4H-SiC (space group P63mc), B on C's site next to Sc on Si's site, 4H polytype, charge 0, on the C site with 4 Si at 1.88 to 1.90 Å and the Si site with 4 C at 1.88 to 1.89 Å, atom: Si with 3 C at 1.86 to 1.91 Å and 1 B at 1.91 Å, 1.9 Å from the defect
functional: r²SCAN
Bader charge of Si (ground state): 2.60 e
change in the Bader charge of Si (from the perfect crystal): -0.14 e

pristine CoSi₂(111) terminated by a complete Si–Co–Si triple layer, surface Si atom (bonded to 3 Co and 2 Si, and to Br and Ti of the adsorbate; 0.1 Å below the adsorbate-free surface's top heavy atom; one of 2 alike) beside intact adsorbed TiBr4, surface concentration Γ = 0.91 nm⁻²
functional: r2SCAN on r2SCAN+rVV10 geometries
remark: partly dissociated, with a bond stretched by over 18%; at best metastable, as a reacted form is lower
Bader charge of Si (ground state): 0.70 e
Bader charge of Si (with the core hole, counting its charge): -0.29 e

bare TiN (100) substrate, Si atom (bonded to 3 O and C, and to N of the surface) of intact adsorbed Si(nPr)(OMe)3, surface concentration Γ = 0.56 nm⁻²
functional: r2SCAN on r2SCAN+rVV10 geometries
remark: the hole is probably overscreened in this small cell
Bader charge of Si (with the core hole, counting its charge): 2.69 e
adsorbate's gain of Bader electrons with the core hole (which overstates the charge transfer): 0.67

bare (0001) β-Si₃N₄, Si atom (in F3Si; bonded to 3 F, and to N of the surface) of reacted SiF4 (split into F3Si (on N and Si) and F (on Si)), surface concentration Γ = 0.67 nm⁻²
functional: r2SCAN on r2SCAN+rVV10 geometries
remark: the surface is metastable, as it has a lower form; other products may be lower
Bader charge of Si (ground state): 3.21 e
Bader charge of Si (with the core hole, counting its charge): 3.40 e
adsorbate's gain of Bader electrons with the core hole (which overstates the charge transfer): 0.47

bare Si0.5Ge0.5(100), with buckled dimers (p(2×2)), surface Si atom (bonded to 2 Si and Ge, and to C of the adsorbate; 0.7 Å below the adsorbate-free surface's top heavy atom) beside reacted Mo(CO)6 (split into C5MoO5 (on Ge and Si) and CO (on Si)), coverage 0.82 per nm²
functional: r2SCAN on r2SCAN+rVV10 geometries
remark: one random arrangement of the alloy; other products may be lower
Bader charge of Si (ground state): 0.30 e
Bader charge of Si (with the core hole, counting its charge): -0.26 e

Ge(100)-2×1 surface saturated with H–Ge–Ge–OH dimers, all oriented the same way within a row, Si atom (in C4H12NSi; bonded to 2 H and N, and to O of the surface) of the adsorbed product of the step O-H* + SiH2(NEt2)2 → O-SiH2(NEt2)* + HNEt2, surface concentration Γ = 0.78 nm⁻²
functional: r2SCAN on r2SCAN+rVV10 geometries
remark: the product may have lower forms
Bader charge of Si (ground state): 2.88 e
Bader charge of Si (with the core hole, counting its charge): 2.45 e
adsorbate's gain of Bader electrons with the core hole (which overstates the charge transfer): 0.29

interstitial Si in amorphous W₆₄B₂₀N₁₆, relaxed from the largest voids, site-averaged
functional: r²SCAN
remark: a learned potential made the glass
Bader charge of Si (at the easiest hop's saddle): 0.79 e
Bader volume of Si (at the easiest hop's saddle): 11.5 Å³
magnetic moment of Si (at the easiest hop's saddle): 0 μB
distance from Si to its nearest atom (at the easiest hop's saddle): 1.88 Å

monoclinic HfO₂ with a fluorinated (001) face carrying bridging fluorine at an areal density of 7.6 nm⁻², Si atom (in C6H15O3Si; bonded to 3 O, and to O of the surface) of reacted Si(OEt)4 (split into C6H15O3Si (on Hf and O) and C2H5O (on Hf)), surface concentration Γ = 0.95 nm⁻²
functional: r2SCAN on r2SCAN+rVV10 geometries
remark: one of several forms of this termination; the surface is metastable, as it has a lower form; other products may be lower
Bader charge of Si (ground state): 3.20 e
Bader charge of Si (with the core hole, counting its charge): 3.41 e
adsorbate's gain of Bader electrons with the core hole (which overstates the charge transfer): 0.26

2×1-reconstructed Si(100) slab with both atoms of every dimer singly Cl-terminated, surface Si atom (bonded to Cl and 2 Si, and to C of the adsorbate; 1.8 Å below the adsorbate-free surface's top heavy atom) beside reacted HCHO (inserted into a surface Si-Si bond), surface concentration Γ = 0.85 nm⁻²
functional: r2SCAN on r2SCAN+rVV10 geometries
remark: other products may be lower
Bader charge of Si (ground state): 1.35 e
Bader charge of Si (with the core hole, counting its charge): 0.22 e

clean (010) face of orthorhombic NiSi (Pnma, shortest axis b), surface Si atom (bonded to 4 Ni and Si, and to N of the adsorbate; 0.1 Å above the adsorbate-free surface's top heavy atom; one of 2 alike) beside reacted Ta(NMe2)5 (split into C8H24N4Ta (on Ni and Si) and C2H6N (on Ni and Si)), surface concentration Γ = 0.44 nm⁻²
functional: r2SCAN on r2SCAN+rVV10 geometries
remark: the thin slab distorts; the surface is metastable, as it has a lower form; other products may be lower
Bader charge of Si (ground state): 0.92 e
Bader charge of Si (with the core hole, counting its charge): 0.26 e
range of the initial-state Si 2p3/2 shifts over the like atoms (highest less lowest): 0.10 eV

hydroxylated anatase TiO2(001), with 4.7 terminal OH per nm², Si atom (bonded to H and 3 Cl, and to O of the surface) of intact adsorbed SiHCl3, coverage 0.78 per nm²
functional: r2SCAN on r2SCAN+rVV10 geometries
remark: the real surface's full reconstruction is left out
Bader charge of Si (ground state): 2.87 e
Bader charge of Si (with the core hole, counting its charge): 2.37 e
adsorbate's gain of Bader electrons with the core hole (which overstates the charge transfer): 0.32

zircon-type HfSiO₄, silicon-fluorine pair (Si_Hf–F_O), charge state +1
functional: r²SCAN
Bader charge of Si (one atom 4.2 Å from the defect's centre): 3.19 e

fluorinated bixbyite Y2O3(111), with 3.1 bridging F per nm², Si atom (in C3H9Si; bonded to 3 C, and to O of the surface) of reacted SiMe3Cl (split into C3H9Si (on O) and Cl (on Y)), coverage 0.52 per nm²
functional: r2SCAN on r2SCAN+rVV10 geometries
remark: other products may be lower
Bader charge of Si (ground state): 2.90 e
Bader charge of Si (with the core hole, counting its charge): 2.22 e
adsorbate's gain of Bader electrons with the core hole (which overstates the charge transfer): 0.26